Computed values

Q: What does r²SCAN+rVV10 give for Sr4LaTe5 (I4/mmm)?
A: The band centre from the Fermi level (filled shells, Te 5p) is -3.53 eV.

Q: What does DFT-r2SCAN give for Mo5NiRh6 (Immm, #71)?
A: The energy of formation is -0.1 eV per atom.